## ordered Mg₀.₈Zn₀.₂O [Immm, #71]
HSE06 hybrid DFT results
electron Fermi-surface complexity factor calculated with the HSE06 hybrid functional: 1
me* (HSE06, lightest direction): 0.35 mₑ
HSE06 conduction-band effective mass in the heavy-mass direction: 0.37 mₑ
assured Nv*K* for electrons (HSE06): 1
assured DOS mass md* for electrons from HSE06: 0.35 mₑ
HSE06 minimum same-k energy spacing from the lowest conduction band to the next near the conduction band minimum (up to 5 eV): 3.55 eV